Calculated properties

Crystal	Symmetry	System	Functional	Result	measured
monoclinic WMoO$_6$	P2$_1$/m, monoclinic	+1% biaxial strain in the (001) plane	rev-vdW-DF2	lattice constant a 3.879 Å; lattice constant b 3.775 Å; lattice constant c 13.99 Å; density 6.093 g/cm³; mean distance to the nearest neighbour 1.790 Å; shortest distance from O to its first shell of neighbours 1.684 Å	-
rhombohedral Pd$_5$PbGe	R3m, rhombohedral	-	DFT-PBE	lattice constant a 4.549 Å; lattice constant c 20.89 Å; density 10.80 g/cm³; mean distance to the nearest neighbour 2.577 Å	-
orthorhombic Ge$_7$Si	Cmm2, orthorhombic	+1% biaxial strain in the (001) plane	DFT-r2SCAN	lattice constant a 8.022 Å; lattice constant b 13.26 Å; lattice constant c 6.851 Å; density 4.891 g/cm³; mean distance to the nearest neighbour 2.429 Å; shortest distance from Ge to its first shell of neighbours 2.400 Å	-
YTaO4	P-4m2	at 6 GPa	DFT-PBEsol	lattice constant a 3.528 Å; lattice constant c 5.244 Å; density 8.495 g/cm³; mean distance to the nearest neighbour 2.094 Å; shortest distance from Ta to its first shell of neighbours 2.025 Å; longest distance from Ta to its first shell of neighbours 2.233 Å	YTaO4 (phase not stated) at ambient pressure: density 7.5 g/cm³ (Nb-activated phosphor)